formula  symmetry  case  lab value  theory  remark  result
Cu2FeAlO4  P-31m  -  -  GAM  -  largest local magnetic moment (spin contribution) 3.997 Bohr magnetons
Sn₄CSi₃  Amm2  (001) plane strained biaxially by -1%  -  r²SCAN  -  average volume per atom 24 A^3/atom
AlYGeO₅  Pbam  (010) plane strained biaxially by +1.5%  -  HSE  -  calculated direct band gap 5.833 eV
Se  C222₁  -  Se (trigonal, P3121): hole mass = 1.4 m_e (density-of-states)  DFT-LDA  doubtful: it relaxed to a cell whose proportions differ from the given one's by over 8%  hole conductivity effective mass (directional harmonic mean) 0.521 m0